{"compound": "tetragonal Cu3Ga3SiSe8", "space_group": "P-4", "method": "hybrid DFT (HSE06)", "theoretical band gap Eg [eV]": 1.98}